Ni2CuAl (space group P4/mmm)
functional: DFT-PBEsol
density of states within about 0.2 eV of the Fermi energy: 0.270 states/eV per atom
mean Fermi speed: 4.287 10⁵ m/s
Hill shear modulus: 91.52 GPa
E_VRH: 236.4 GPa
C11: 278.0 GPa
C12: 125.5 GPa

Mn-Pb compound Mn3Pb (space group #221)
functional: DFT-PBEsol
remark: not the ground state
density of states within about 0.2 eV of the Fermi energy: 1.351 states/eV per atom
mean Fermi speed: 1.511 10⁵ m/s
spin polarisation near the Fermi level: -48.25 %
Hill shear modulus: 44.58 GPa
E_VRH: 117.4 GPa
C11: 123.3 GPa

Nb-Cu compound NbCu (space group #129)
functional: DFT (LDA)
density of states within about 0.2 eV of the Fermi energy: 1.004 states/eV per atom
mean Fermi speed: 2.858 10⁵ m/s

yttrium silver silicide Y2Ag5Si2 (space group #123), in the Y2Pd5Si2 lattice
functional: vdW-DF-cx
density of states within about 0.2 eV of the Fermi energy: 0.502 states/eV per atom